{"compound": "defect chalcopyrite cadmium aluminum selenide", "system": "Ag(Cd), substitution level 1/5", "method": "PBEsol", "substitution energy [eV]": 1.75}
{"compound": "Hf2Zr2Si4Se3S", "space_group": "Cm", "system": "Ni substituting for Si, 1 in 16", "method": "r²SCAN+rVV10", "remark": "doubtful: it includes the strain energy of another functional's geometry", "substitution energy [eV]": 1.51}
{"compound": "NaLiV2O6", "space_group": "C2/c", "method": "WC", "remark": "doubtful: it includes the strain energy of another functional's geometry", "formation energy [eV per atom]": -2.31}
{"compound": "tetragonal zirconium(IV) oxide", "space_group": "P4_2/nmc, #137", "system": "(101) face, 5.9 Å thick film", "method": "r²SCAN+D3(BJ)", "ionization energy [eV]": 6.92}
{"compound": "orthorhombic InGa2P3", "space_group": "Cmc2_1, #36", "system": "(110) face, 7.7 Å thick film", "method": "HSE06@PBE", "calculated smallest direct gap [eV]": 2.602}
{"compound": "cubic rhenium(VI) oxide", "system": "Ta(Re), 12.5% Ta doping", "method": "PBE", "lattice constant a [Å]": 3.810, "mean distance from the doped site to its 6 nearest neighbours [Å]": 1.954, "change in volume per atom [%]": 1.218}
{"compound": "orthorhombic nickel monogermanide", "method": "PBEsol", "remark": "doubtful: it includes the strain energy of another functional's geometry", "formation energy [eV per atom]": -0.35}
{"compound": "stannite copper cadmium tin selenide", "space_group": "I-42m, #121", "system": "neutral v(Sn), 32-atom supercell", "method": "PBEsol", "mean outward shift of the defect site's first shell of neighbours [Å]": -0.256, "largest shift of a host atom [Å]": 0.256}